Within r²SCAN, amorphous Cu55Fe21Al19P5 (remark: a learned potential made the glass; some cells are partly ordered; this method failed its lab check) is found to have a phonon thermal conductivity at room temperature of 0.74 W/(m K).

Within r²SCAN, Co$_{50}$Fe$_{21}$Ti$_{17}$Nb$_{12}$ metallic glass (remark: a learned potential made the glass; some cells are partly ordered; this method failed its lab check) is found to have a phonon thermal conductivity at room temperature of 0.88 W/(m K).

Within r²SCAN, amorphous Ni54Co27Zr19 (remark: a learned potential made the glass; this method failed its lab check) is found to have a phonon thermal conductivity at room temperature of 0.81 W/(m K).

Within r²SCAN, Fe$_{62}$B$_{21}$Si$_{10}$Mo$_{7}$ metallic glass (remark: a learned potential made the glass; this method failed its lab check) is found to have a phonon thermal conductivity at room temperature of 0.81 W/(m K).

Within r²SCAN, Ni$_{75}$P$_{25}$ metallic glass (remark: a learned potential made the glass; this method failed its lab check) is found to have a phonon thermal conductivity at room temperature of 0.83 W/(m K).

Co$_{40}$B$_{34}$Fe$_{26}$ metallic glass was studied in r²SCAN (remark: a learned potential made the glass; this method failed its lab check), where its phonon thermal conductivity at room temperature equals 0.85 W/(m K).

Within r²SCAN, Fe$_{82}$B$_{10}$Co$_{8}$ metallic glass (remark: a learned potential made the glass; this method failed its lab check) is found to have a phonon thermal conductivity at room temperature of 1 W/(m K).

a-Fe$_{55}$Si$_{45}$ was studied in r²SCAN (remark: a learned potential made the glass; some cells are partly ordered; this method failed its lab check), where its phonon thermal conductivity at room temperature equals 0.88 W/(m K).

Within r²SCAN, Fe$_{71}$B$_{24}$W$_{5}$ metallic glass (remark: a learned potential made the glass; this method failed its lab check) is found to have a phonon thermal conductivity at room temperature of 0.78 W/(m K).

Zr$_{66.7}$Co$_{16.6}$Fe$_{16.6}$ metallic glass was studied in r²SCAN (remark: a learned potential made the glass; this method failed its lab check), where its phonon thermal conductivity at room temperature equals 0.65 W/(m K).

amorphous Co64B26Ta10 was studied in r²SCAN (remark: a learned potential made the glass; this method failed its lab check), where its phonon thermal conductivity at room temperature equals 0.67 W/(m K).

Co$_{65}$Nb$_{20}$Fe$_{15}$ metallic glass was studied in r²SCAN (remark: a learned potential made the glass; some cells are partly ordered; this method failed its lab check), where its phonon thermal conductivity at room temperature equals 0.86 W/(m K).